We ran Stillinger-Weber (force field) on CdHgSSe (P3m1) (+2% biaxial strain in the (0001) plane) and found that its lowest q = 0 optical phonon frequency ν_opt (minus sign if imaginary) is 67.39 cm⁻¹. We ran DFT-PBE on trigonal AlInCu2O4 (P-3m1, no. 164) (uniaxial strain ∥ [1-100]: +1.2%) and found that its lowest q = 0 optical phonon frequency ν_opt (minus sign if imaginary) is 51.81 cm⁻¹. When hexagonal Sc2BeP2Se (P-6m2, no. 187) is calculated with DFT (r2SCAN), the lowest q = 0 optical phonon frequency ν_opt (minus sign if imaginary) is 51.48 cm⁻¹. We ran rev-vdW-DF2 on tetragonal Al2PAs (P-4m2, no. 115) (fixed Ga2PAs cell) and found that its lowest q = 0 optical phonon frequency ν_opt (minus sign if imaginary) is 119.4 cm⁻¹. We ran revPBE+D3(BJ) on tetragonal calcium hydride bromide (P4/nmm, no. 129) (biaxially strained by -1% in the (001) plane) (remark: doubtful: it relaxed to a cell whose proportions differ from the given one's by over 8%) and found that its lowest q = 0 optical phonon frequency ν_opt (minus sign if imaginary) is 100.5 cm⁻¹. When Pb3Sn (R3m) is calculated with DFT-PBE, the lowest q = 0 optical phonon frequency ν_opt (minus sign if imaginary) is 19.28 cm⁻¹. We ran MACE-MPA-0 (machine-learned potential) on Ta5CrC6 (Cmmm) and found that its lowest q = 0 optical phonon frequency ν_opt (minus sign if imaginary) is -63.06 cm⁻¹. We ran DFT-PBE on tetragonal Zn2AgCo (P4/mmm, no. 123) (biaxially strained by -0.5% in the (001) plane) and found that its lowest q = 0 optical phonon frequency ν_opt (minus sign if imaginary) is 89.00 cm⁻¹.